DFT results

DFT (PBEsol) predicts that the (110) face of β-cobalt monoaluminide (d_slab = 12.0 Å) has a mean density of states in a window of roughly ±0.2 eV centred on EF of 0.508 states/eV per atom.